Computed values

zircon (ZrSiO4), Be(Si) by DFT-HSE06 → d_min(Be–O), q = -1 1.61 Å, magnitude of the Be displacement from its lattice site for defect charge -1 0.16 Å, d_min(Be–O), q = -2 1.64 Å, magnitude of the Be displacement from its lattice site for defect charge -2 0.01 Å